Calculations on randomly placed N vacancies in TaN in P-6m2 (12% of N sites, equivalent to 5.9 per 100 total lattice sites) with DFT-PBEsol yield a typical distance from N to the nearest N of 2.87 Å, a typical distance from N to the nearest Ta of 2.20 Å and a typical distance from Ta to the nearest Ta of 2.87 Å.
With PBE0-D3(BJ)//ωB97X-D3(BJ), we obtain for the gas-phase dissociative electron attachment e⁻ + SiCl3(dmp) → SiCl3⁻ + dmp (dmp: 3-dimethylaminopropyl) (remark: not checked against measurements) a thermochemical threshold energy at 0 K of 0.98 eV.